AuAg intermetallic [P4/nmm, no. 129]
functional: DFT (PBEsol)
product of resistivity and electron mean free path in the ab plane: 8.512 10⁻¹⁶ Ω m²
ρλ along the c-axis: 9.674 10⁻¹⁶ Ω m²